Computed values

Al3In2NAs3Sb in Cm
functional: hybrid DFT (HSE06)
calculated bandgap: 0.00 eV

LaYSc2O6 in Pmn21, (010) surface, 11.5 Å film
functional: hybrid DFT (HSE06)
ionization potential: 6.46 eV

Mg5Pd in P31m, neutral vacant Mg site (next to 10 Mg and 2 Pd), in the magnesium-rich limit, using a cell of 72 atoms
functional: hybrid DFT (HSE06)
remark: doubtful: it includes the strain energy of another functional's geometry
defect formation enthalpy ΔHf: 0.80 eV

TiTa in Cmmm
functional: PET-OMat-S (machine-learned potential)
formation energy from the elements: 0.08 eV per atom

Ti4InN in P2_1/m
functional: DFT-PBEsol
N(E) within ~0.4 eV of EF: 0.878 states/eV per atom

KGaSe2(0 0 1) surface in C2/c, 10.7 Å thick film
functional: HISS
ionization potential: 6.29 eV

Ru4RhAl5, slab cut parallel to the (110) plane, ~9 Å thick ({310} of the parent cubic lattice), outermost Al replaced by Pt
functional: HSE12s+SOC
calculated bandgap: 0.00 eV

La2SbTe3(1 0 0) surface in P4/nmm, 4.4 Å thick film
functional: hybrid DFT (HSE06)
remark: doubtful: it includes the strain energy of another functional's geometry
surface energy σ: 0.50 J m-2

Hf2TiSnS8 in P3m1, neutral Ti on the Hf site (site 1 of 2), supercell of 36 atoms
functional: TPSS
calculated largest gap near EF: 0.560 eV
calculated gap between the highest occupied and lowest unoccupied levels: 0.560 eV

Mo3SnS4Se4 in P3m1, As-for-S substitution (site 2 of 4), 1 of 12 replaced
functional: HSEsol
N(E) within ~0.4 eV of EF: 0.142 states/eV per atom

In5As2Sb3 in C2/m, neutral O in an interstitial position, supercell of 30 atoms
functional: hybrid DFT (HSE06)
N(E) within ~0.4 eV of EF: 0.369 states/eV per atom

BaCoTe2O8(1 0 0) surface in C2/m, 4.2 Å thick film
functional: HISS
remark: doubtful
electron affinity (EA): 4.76 eV

SrMg5Zn2 in Immm
functional: AM05
N(E) within ~0.4 eV of EF: 0.470 states/eV per atom

BaSnNb2O8 in C2/m
functional: DFT (r2SCAN)
V/N: 17.3 Å³/atom

Ti5Pt5Ge2Si3 in Imm2, neutral Ge on the Si site (site 2 of 2), supercell of 30 atoms
functional: OFR2
calculated largest gap near EF: 1.041 eV
calculated gap between the highest occupied and lowest unoccupied levels: 1.041 eV

UCo3 in C2/m, Fe-for-Co substitution (site 1 of 3), 1 of 27 replaced
functional: rVV10
remark: doubtful: it includes the strain energy of another functional's geometry
substitution energy: 0.24 eV

La5Sn2O12 in C2/m, neutral vacant O site (site 3 of 4), relative to the pure elements, supercell of 38 atoms
functional: DFT (r2SCAN)
remark: doubtful: it includes the strain energy of another functional's geometry
defect formation enthalpy ΔHf: -0.09 eV

MgRh2Pt in P4/mmm, Pb substituting for Mg, 1 in 8
functional: HSE12s
N(E) within ~0.4 eV of EF: 0.494 states/eV per atom

TiTaSn4 in I4/mcm, Nb substituting for Ti, 1 in 4
functional: DFT (r2SCAN)
N(E) within ~0.4 eV of EF: 0.570 states/eV per atom

Mg4HgSeTe4 in I-4
functional: DFT (LDA)
remark: doubtful: it includes the strain energy of another functional's geometry
formation energy from the elements: -0.76 eV per atom

Co2PdNi in P-6m2
functional: DFT-PBEsol
formation energy from the elements: 0.10 eV per atom

Sc2Cu5NiGe in Cm
functional: DFT (LDA)
remark: doubtful: it includes the strain energy of another functional's geometry
formation energy from the elements: -0.27 eV per atom

Ba2ZrTiO6 in Fm-3m, In-for-Ti substitution, 1 of 4 replaced
functional: DFT (r2SCAN)
length of lattice vector a: 8.261 angstrom
⟨d⟩ from the doped site to its 6 NNs: 2.117 angstrom
volume change per atom: 2.604 %

B2 IrAl, As-for-Ir substitution, 1 of 16 replaced
functional: DFT (r2SCAN)
length of lattice vector a: 3.006 angstrom
⟨d⟩ from the doped site to its 8 NNs: 2.651 angstrom
volume change per atom: 1.284 %

Pd2B in Pnnm, P-for-B substitution, 1 of 8 replaced
functional: r²SCAN+SOC
N(E) within ~0.4 eV of EF: 0.237 states/eV per atom

Ti3Ni4As4 in I-42m, neutral vacant Ti site (site 2 of 2), supercell of 33 atoms
functional: hybrid DFT (HSE06)
remark: doubtful: a missing or small moment may come from starting with too little spin, or none
calculated largest gap near EF: 0.267 eV
calculated gap between the highest occupied and lowest unoccupied levels: 0.000 eV

CsAcSSe(11-20) surface in R3m, 4.5 Å thick film
functional: TASK
electron affinity (EA): 0.41 eV

V4Pt(10-11) surface in R-3m, 10.5 Å thick film
functional: WC
remark: doubtful: it includes the strain energy of another functional's geometry
surface energy σ: 2.99 J m-2

MgRh2Zn3(0 1 0) surface in P2_1/m, 8.1 Å thick film
functional: PBEsol+DMFT
largest screened d-shell local moment in the paramagnetic phase: 0.065 μB
highest instantaneous on-site magnetic moment of the d electrons: 1.021 μB
effective mass enhancement: 1.087

Pt2CoNiAl6 in Pm
functional: hybrid DFT (HSE06)
calculated bandgap: 0.00 eV

LaPS in Pnma, Ge substituting for P, 1 in 8
functional: GAM
remark: doubtful: the moment doesn't fit the electron count, so bands are partly filled on this k-mesh
total spin magnetic moment of the cell: 0.638 μB
maximum local spin moment: 0.111 μB

Mn2Au3Al in P4mm, Ag-for-Au substitution (next to 4 Al, 1 Au and 5 Mn), 1 of 12 replaced
functional: PET-OMat-S (machine-learned potential)
substitution energy: 0.68 eV